When a Zn atom (bonded to 4 O at 1.90 to 2.08 Å) in amorphous In-Ga-Zn oxide (In:Ga:Zn = 2:1:1) (defect-free, quenched sample 3) is calculated with DFT-r2SCAN (remark: such values missed their lab check; a learned potential made the glass), the C_Q(⁶⁷Zn) is -24.2 MHz and the quadrupolar asymmetry parameter η<sub>Q</sub> is 0.49.
We ran HSE06 on r2SCAN geometries on a Zn atom (bonded to 4 O; 3.97 Å from the defect) at an O vacancy holding one H (charge +1; as H on metal; the missing O was bonded to 1 Ga and 3 Zn; nearest metals Zn at 1.5 Å, Zn at 2.1 Å, Zn at 2.1 Å, Ga at 2.4 Å and Zn at 3.4 Å) in amorphous ternary oxide containing gallium and zinc in a mole ratio of 1 to 5 (remark: such values missed their lab check; a learned potential made the glass) and found that its C_Q(⁶⁷Zn) is 11.5 MHz.
We ran LAK on r2SCAN geometries on a Zn atom (bonded to 5 O; 2.87 Å from the defect) at interstitial H (charge -1; as H on metal; nearest metals In at 1.8 Å, Ga at 2.7 Å, Zn at 2.9 Å, Ga at 2.9 Å and In at 2.9 Å) in InGaZnO<sub>4</sub> (amorphous, quench rate = 3 K/ps) (remark: such values missed their lab check; a learned potential made the glass; usually not the lowest form at this charge; includes a lasting rearrangement of the glass; the sign means little, as η is near 1) and found that its C_Q(⁶⁷Zn) is -18.2 MHz.
When a Zn atom (bonded to 4 O; 2.57 Å from the defect) at interstitial H (charge -1; as a hydroxyl; nearest metals In at 2.6 Å, Zn at 2.6 Å, In at 2.7 Å, In at 2.8 Å and Zn at 2.9 Å) in amorphous In-Ga-Zn oxide (In:Ga:Zn = 10:1:1) is calculated with HSE06 on r2SCAN geometries (remark: such values missed their lab check; a learned potential made the glass; it may ionize in a larger cell; metals trap two of the electrons, and in HSE06 such forms are almost never as stable as charge +1), the C_Q(⁶⁷Zn) is -18.7 MHz.